DFT results

Al3Co2Na5O10 (C2/m, #12)
functional: r2SCAN+rVV10
mean atomic volume: 9.3 Å3/atom